First-principles data

Formula & System & Method & Remark & Formation energy of the O-deficient interface from the stoichiometric one, referenced to O$_2$ at 0 K without correction [eV per O removed] \\
\hline
a shorted capacitor of polar (Pca21) Hf0.5Zr0.5O2 (001) between O-ended RuO2(100) electrodes & 8 cation planes thick, ordered alloy, rutile RuO2 strained to fit the film, abrupt single-domain model, polarization counted from cubic fluorite, with 1 O removed for each outermost cation at its top interface, polarized away from the top interface & PBEsol on r2SCAN+rVV10 geometries & not checked against measurements; an electrode reconstructed; an energy is sensitive to spin; the reference film became distorted at an interface; includes any change in the interface's reconstruction & 2.73 \\
a shorted capacitor of polar (Pca21) HfO2 (111) between Ru(0001) electrodes & 6 cation planes thick, hcp Ru strained to fit the film, abrupt single-domain model, polarization counted from cubic fluorite, with 1 O removed for each outermost cation at its top interface, polarized toward the top interface & PBEsol with a finer k-mesh on r2SCAN+rVV10 geometries & not checked against measurements; includes any change in the interface's reconstruction & 4.09 \\